Calculations on Zr(NEtMe)4 adsorbed on bare hexagonal La2O3(0001) (coverage 0.83 per nm², intact) with r2SCAN+rVV10 yield a length of the shortest adsorbate-to-surface N-La bond of 2.83 angstrom, a length of the shortest adsorbate-to-surface Zr-O bond of 2.13 angstrom, a largest change in zirconium-nitrogen bond length on adsorption of 0.101 angstrom, a largest change in carbon-nitrogen bond length on adsorption of 0.015 angstrom and a largest change in carbon-hydrogen bond length on adsorption of 0.010 angstrom.